Computed values

With r²SCAN+rVV10, we obtain for monoclinic Bi₄MnSe₇ [Cm] a number of 6s electrons per bismuth atom in filled states of 2.0, a normalized first moment of the occupied Bi 6s projected density of states about the VBM of -10.56 eV, a number of 6p electrons per bismuth atom in filled states of 2.3, a number of 3d electrons per manganese atom in filled states of 5.3, a normalized first moment of the occupied Mn 3d projected density of states about the VBM of -2.99 eV and a number of 4p electrons per selenium atom in filled states of 4.6. Calculations on monoclinic C₄H₁₄Cl₂N₂Pd [P2₁/c] with r²SCAN+rVV10 yield a number of 2p electrons per carbon atom in filled states of 3.2, a normalized first moment of the occupied C 2p projected density of states about the VBM of -5.26 eV, a number of 3p electrons per chlorine atom in filled states of 5.6 and a normalized first moment of the occupied Cl 3p projected density of states about the VBM of -1.94 eV. With r²SCAN+rVV10, we obtain for triclinic C₁₅H₁₄N₂O₂ [P1̄] a number of 2p electrons per carbon atom in filled states of 2.7, a normalized first moment of the occupied C 2p projected density of states about the VBM of -4.76 eV, a number of 1s electrons per hydrogen atom in filled states of 0.6, a normalized first moment of the occupied H 1s projected density of states about the VBM of -5.68 eV, a number of 2p electrons per oxygen atom in filled states of 4.6 and a normalized first moment of the occupied O 2p projected density of states about the VBM of -3.88 eV. With r²SCAN, we obtain for Gd4CoCd [F-43m] a number of 5d electrons per gadolinium atom in filled states of 2.3, a barycentre of the filled part of the Gd 5d band referenced to the Fermi energy of -1.45 eV, a number of 4f electrons per gadolinium atom in filled states of 7.0, a barycentre of the filled part of the Gd 4f band referenced to the Fermi energy of -5.41 eV, a number of 3d electrons per cobalt atom in filled states of 7.9 and a barycentre of the filled part of the Co 3d band referenced to the Fermi energy of -1.84 eV.